With transition-state theory on ωB97M-V//r2SCAN+rVV10, we obtain for the reaction O-Sn(iPr)(NMe2)2* + H2O → O-Sn(iPr)(NMe2)(OH)* + HNMe2 (co-reactant's ligand exchange; following O-H* + Sn(iPr)(NMe2)3 → O-Sn(iPr)(NMe2)2* + HNMe2; the grafted Sn is bonded to one O and one OH of the surface) on hydroxylated wurtzite ZnO(0001) with 5.6 bridging OH/nm² (in-plane supercell area 1.08 nm²) (remark: r2SCAN+rVV10 missed its lab check on barriers; a higher saddle may lie on the way; a lower path may exist; the barrier may be largely the molecule's release from another site; the polar slab has an unscreened field) a log10 of the rate constant of crossing the barrier in s⁻¹ (from the adsorbed state, 400 °C) of 5.7. With r²SCAN, we obtain for Ca on Si's site in MoSi2 in I4/mmm (rich limits set by the pure elements or spontaneous vacancies, ignoring other compounds) (remark: not checked against measurements; may not be converged with the cell's size) a solution energy (Mo-rich, Ca from bulk Ca) of 2.93 eV and a solution energy (Si-rich, Ca from bulk Ca) of 3.63 eV. Calculations on the TiN/Al₀.₆₇Sc₀.₃₃N/TiN stack in short circuit ((0001)-oriented wurtzite film, Ti-terminated (111) electrodes) (8 cation planes thick, ordered alloy with zigzag chains of the rarer cation, rock-salt TiN strained to fit the film, single domain, with Mg in place of all the outermost cations at its top interface, at the bottom electrode) with RPBE on r2SCAN+rVV10 geometries (remark: the same calculation in r2SCAN+rVV10 missed its lab check; the electrode is strained by up to 5.6%; an interface reacted; includes any change in the interface's bonding) yield a change in the electron barrier on polarization switching (pointing away from the electrode minus toward it) of -1.11 eV. With r2SCAN on HSE06 geometries, we obtain for Os replacing Hf (Os(Hf)) in m-hafnia (q = -3, S = 1/2, approximately C1 symmetry) (remark: this charge is never the stable one) a net spin on all the Hf atoms of -0.04 electrons, a net spin on all the O atoms of 0.17 electrons and a net spin on all the Os atoms of 0.87 electrons.